Computed values

compound  case  theory  remark  result
bare RuAl(110)  ordered monolayer of the amine C6H7N (R-NH2 → RNH2*, R = phenyl), 3.19 molecules per nm², 2 per cell  rev-vdW-DF2  this kind of calculation missed its lab check; r2SCAN+rVV10's magnetism here may be an artefact; such changes were mostly too negative; a ring has leant over, and binds through its carbons  coating-induced work function change -1.94 eV
clean Al(111) single-crystal surface  ordered monolayer of the phosphonic acid C11H25O3P (R-PO(OH)2 → RPO3H* + ½ H2, R = undecyl), grafting density 3.63 molecules/nm², 1 per simulation cell  rev-vdW-DF2  this kind of calculation missed its lab check; such changes were mostly too negative; a thicker slab binds a little more weakly  coating-induced work function change -1.55 eV
bare tetragonal SrTiO3(001), SrO-ended  ordered monolayer of the phosphonic acid C8H19O3P (R-PO(OH)2 → RPO3H* + H*, R = octyl, H* on a surface anion), 3.3 molecules per nm², 1 per cell  optB88-vdW on rev-vdW-DF2 geometries  this kind of calculation missed its lab check; such changes were mostly too negative  ΔΦ (vacuum level shift, no band bending) 1.93 eV
bare (10-10) surface of AlN  ordered monolayer of the phosphonic acid C18H39O3P (R-PO(OH)2 → RPO3H* + H*, R = octadecyl, H* on a surface anion), grafting density 2.59 molecules/nm², 2 per simulation cell  optB88-vdW on rev-vdW-DF2 geometries  this kind of calculation missed its lab check; such changes were mostly too negative; protons moved, so the layer isn't quite the equation's product  ΔΦ (vacuum level shift, no band bending) 1.08 eV
diamond(111):H at full coverage (one H per topmost C atom)  ordered monolayer of the alkene C14H28 (C-H* + R-CH=CH2 → C-CH2CH2R*, R = dodecyl), grafting density 3.65 molecules/nm², 1 per simulation cell  BEEF-vdW on rev-vdW-DF2 geometries  this kind of calculation missed its lab check; such changes were mostly too negative  ΔΦ (vacuum level shift, no band bending) -0.38 eV
bare (10-10) surface of GaN  ordered monolayer of the amine C6H7N (R-NH2 → RNH2*, R = phenyl), grafting density 3.04 molecules/nm², 1 per simulation cell  rev-vdW-DF2  this kind of calculation missed its lab check; such changes were mostly too negative; protons moved, so the layer isn't quite the equation's product  ΔΦ (vacuum level shift, no band bending) -1.10 eV
bare WC(0001), ending in W  ordered monolayer of the carboxylic acid C19H38O2 (R-COOH → RCOO* + ½ H2, R = octadecyl), grafting density 4.55 molecules/nm², 1 per simulation cell  r²SCAN+rVV10 on rev-vdW-DF2 geometries  this kind of calculation missed its lab check; such changes were mostly too negative; a carboxylate has bent over, and binds through its carbon too  coating-induced work function change -0.73 eV
bare (110) surface of RuO2  ordered monolayer of the sulfonic acid C6H6O3S (R-SO3H → RSO3* + H*, R = phenyl, H* on a surface anion), grafting density 2.55 molecules/nm², 1 per simulation cell  r²SCAN+rVV10 on rev-vdW-DF2 geometries  this kind of calculation missed its lab check; r2SCAN+rVV10's magnetism here may be an artefact; such changes were mostly too negative; without spin, though the layer may be magnetic  coating-induced work function change -0.50 eV
Ta-terminated (0001) face of θ-TaN  ordered monolayer of the phosphonic acid C18H39O3P (R-PO(OH)2 → RPO3H* + ½ H2, R = octadecyl), grafting density 4.48 molecules/nm², 1 per simulation cell  r²SCAN+rVV10 on rev-vdW-DF2 geometries  this kind of calculation missed its lab check; such changes were mostly too negative  coating-induced work function change -3.59 eV
bare rutile TiO2(110)  ordered monolayer of the alcohol C18H38O (R-OH → RO* + H*, R = octadecyl, H* on a surface anion), 5.23 molecules per nm², 2 per cell  optB88-vdW on rev-vdW-DF2 geometries  this kind of calculation missed its lab check; sensitive to the slab's thickness; such changes were mostly too negative; not every molecule is bonded to the surface; protons moved, so the layer isn't quite the equation's product  ΔΦ (vacuum level shift, no band bending) -1.64 eV
clean Pd(111) single-crystal surface  ordered monolayer of the thiol C6H6S (R-SH → RS* + ½ H2, R = phenyl), grafting density 3.81 molecules/nm², 2 per simulation cell  rev-vdW-DF2  this kind of calculation missed its lab check; r2SCAN+rVV10's magnetism here may be an artefact; such changes were mostly too negative  coating-induced work function change -1.65 eV
bare monoclinic ZrO2(001)  ordered monolayer of the alcohol C10H5F17O (R-OH → RO* + H*, R = 1H,1H,2H,2H-perfluorodecyl, H* on a surface anion), 1.86 molecules per nm², 1 per cell  BEEF-vdW on rev-vdW-DF2 geometries  this kind of calculation missed its lab check; such changes were mostly too negative; the surface may rebuild to a lower form; the reference surface relaxed to a lower form  ΔΦ (vacuum level shift, no band bending) -0.71 eV
hydroxylated m-HfO2(-111) (terminal OH: 2.3 per nm², bridging OH: 2.3 per nm²)  ordered monolayer of the aminosilane C12H29NSi (O-H* + R-SiMe2(NMe2) → O-SiMe2R* + HNMe2, R = octyl), grafting density 2.29 molecules/nm², 1 per simulation cell  BEEF-vdW on rev-vdW-DF2 geometries  this kind of calculation missed its lab check; such changes were mostly too negative  ΔΦ (vacuum level shift, no band bending) -0.33 eV
4H-SiC(0001), with one OH on each top Si atom  ordered monolayer of the aminosilane C8H21NSi (O-H* + R-SiMe2(NMe2) → O-SiMe2R* + HNMe2, R = butyl), grafting density 2.04 molecules/nm², 1 per simulation cell  r²SCAN+rVV10 on rev-vdW-DF2 geometries  this kind of calculation missed its lab check; on the hexagonally stacked one of this polytype's two terraces; such changes were mostly too negative; the uncoated slab has two close forms, which differ in work function  ΔΦ (vacuum level shift, no band bending) 0.06 eV
bare MgO(100)  ordered monolayer of the amine C12H27N (R-NH2 → RNH2*, R = dodecyl), 3.25 molecules per nm², 2 per cell  rev-vdW-DF2  this kind of calculation missed its lab check; such changes were mostly too negative  ΔΦ (vacuum level shift, no band bending) -1.38 eV
clean Re(0001) single-crystal surface  ordered monolayer of the thiol C8H18S (R-SH → RS* + ½ H2, R = octyl), grafting density 5.08 molecules/nm², 1 per simulation cell  BEEF-vdW on rev-vdW-DF2 geometries  this kind of calculation missed its lab check; such changes were mostly too negative  coating-induced work function change -1.58 eV